DFT (PBEsol) run on CrPtF6 in P-1, spins alternating (100) planes (remark: doubtful) finished: magnetic moment = 0.12 μB/atom
WC run on RuMn in P4/mmm finished: magnetic moment = 0.00 μB/atom